DFT results

gaseous SbOF3, name: trifluorooxoantimony
functional: binary-encounter-Bethe (BEB) theory on Hartree-Fock orbitals with an ωB97M-V threshold
remark: not checked against measurements
peak total electron-impact ionization cross section: 7.18 Å²
electron energy at the peak of the ionization cross section: 108 eV